DFT results

PBEsol run on TiVW6 (P4/mmm, #123) finished: phonon-limited resistivity at 300 K = 4.5 μΩ cm
r2SCAN run on TaNbCN (Imm2), on the lattice of TaMoCN finished: phonon-limited resistivity at 300 K = 38.6 μΩ cm
PBEsol run on Co4HfZrSi4 (Cmmm, #65) finished: phonon-limited resistivity at 300 K = 12.6 μΩ cm
r2SCAN run on YScPdPt (Amm2, #38) finished: phonon-limited resistivity at 300 K = 20.9 μΩ cm
PBEsol run on Ti2GaN MAX phase, cell parameters taken from Ti2AlN finished: phonon-limited resistivity at 300 K = 20.6 μΩ cm
r2SCAN run on IrNiSi (P42/mmc, #131) finished: phonon-limited resistivity at 300 K = 6.2 μΩ cm
r2SCAN run on V3ZnC2 (P63/mmc, #194) finished: phonon-limited resistivity at 300 K = 37.9 μΩ cm
PBEsol run on WMoPtNi (Pmmm, #47) finished: phonon-limited resistivity at 300 K = 21.0 μΩ cm